DFT results

Compound	Symmetry	Case	Functional	Remark	Result
trigonal Zn₃SSeTe	P3m1	bismuth atom occupying a sulfur lattice site (BiS) (site 2 of 2), sublattice concentration 1/6	LDA	doubtful: the moment doesn't fit the electron count, so bands are partly filled on this k-mesh	net magnetic moment of the simulation cell (spin only) 0.851 Bohr magnetons; max. atomic spin moment ms 0.417 Bohr magnetons
cubic K2SiF6	Fm-3m	(110) surface, 5.8 Å film	PBE	-	mean distance to the closest neighbouring atom 1.951 Å; film thickness measured between the outermost atomic centers 5.038 Å; shortest interatomic distance 1.706 Å
orthorhombic NbTaO₅	Pmn2₁	-	LDA	-	volume per atom 14 A^3/atom
NiPdGeSi	-	thin (100)-oriented layer, ≈8-Å-thick layer with the outermost Ge substituted by Zr, indices in the ordered crystal's lattice basis	PBEsol	-	calculated band gap Eg 0.0 eV
hexagonal RuMo (112̄0)	P6̄m2	film 6.9 angstroms in thickness	PBEsol	-	surface energy per unit area 3.0 J/m2
cubic PbSn₃Pt₄Ti₄	P4̄3m	-	PBE	-	electron band mass 0.60 mₑ
TiCrCl6	R3	sheet, 1 layer	rev-vdW-DF2	-	magnetic moment 0.5 μB/atom
Bi2SbAsSe3Te3	-	sheet	SCAN	doubtful	E_vac − E_CBM 4.8 eV